Q: What does LMBJ give for CdMgGe2P4 (space group I-4, #82)?
A: The calculated E_g is 2.11 eV.

Q: What does PBEsol give for strontium iridium hydride (Sr2IrH5) (space group I4mm, #107)?
A: The elastic stiffness constant C13 is 24.43 GPa, the elastic stiffness constant C33 is 93.51 GPa, the elastic stiffness constant C44 is 26.47 GPa, the Poisson's ratio from the Hill-averaged bulk and shear moduli is 0.238, the aggregate compressional wave velocity V_P is 3.849 km s⁻¹ and the S-wave velocity of the polycrystalline material is 2.257 km s⁻¹.

Task: estimate the AK13 result for indium aluminum gallium selenide (In2AlGaSe4) (space group Cm, #8).
Answer: direction-averaged optical dielectric constant 6.931 and directionally averaged long-wavelength refractive index 2.633

Task: estimate the mBEEF result for PtSeTe (space group P3m1).
Answer: density of electronic states g(E) within roughly 0.2 eV on either side of the Fermi level 0.305 states/eV per atom and Fermi velocity averaged over the Fermi surface 4.711 10⁵ m/s

Task: estimate the PET-OMat-S (machine-learned potential) result for Au3AgBa4As2P2 (space group Imm2, #44).
Answer: volume 27.5 Å³/atom

Task: estimate the rMS-RPBEl result for Ga5N3Sb2 (space group R3m, #160).
Answer: density of electronic states g(E) within roughly 0.2 eV on either side of the Fermi level 0.228 states/eV per atom

Q: What does r2SCAN+rVV10 give for palladium telluride (Pd2Te) (space group P63/mmc, #194)?
A: The calculated E_g is 0.00 eV.

Q: What does MACE-MPA-0 (machine-learned potential) give for MgIn3O (space group Pm-3m)?
A: The wavenumber of the lowest-lying optical phonon at the Brillouin zone centre (negative if imaginary) is 54.46 cm-1.